Within ωB97M-V//ωB97X-D3(BJ), the reactant complex of the gas-phase reaction MoO2Br2 + Si(NH2)4 → MoO2(NHSi(NH2)3)Br + HBr (singlet; second reactant: a molecular model of an amino group; surface modeled: silicon nitride) (remark: not checked against measurements) is found to have an enthalpy minus the summed enthalpies of the isolated reactants, all at 298 K of -110.2 kJ/mol.
the product complex of the gas-phase reaction Hf(CH3O)(MeCp)2(CH3) + Si(OH)(NH2)3 → Hf(OSi(NH2)3)(MeCp)2(CH3) + CH3OH (singlet; second reactant: a molecular model of a silanol on nitride; surface modeled: silicon nitride) was studied in PBE0-D3(BJ)//ωB97X-D3(BJ) (remark: not checked against measurements), where its enthalpy minus the summed enthalpies of the isolated reactants, all at 298 K equals -60.8 kJ/mol.
the Ga(C2H5)F2···Al(C2H5)2F product complex formed by gas-phase ligand exchange between GaF3 and Al(C2H5)3 (spin multiplicity 1) was studied in r2SCAN-D4//ωB97X-D3(BJ) (remark: not checked against measurements), where its enthalpy minus the summed enthalpies of the isolated reactants, all at 298 K equals -331.8 kJ/mol.
Within PW6B95-D3(BJ)//ωB97X-D3(BJ), the CoH(CO)3···BH2CH2CHCH2 product complex formed by gas-phase ligand exchange between Co(CH2CHCH2)(CO)3 and BH3 (spin multiplicity 1) (remark: not checked against measurements) is found to have an enthalpy minus the summed enthalpies of the isolated reactants, all at 298 K of -63.4 kJ/mol.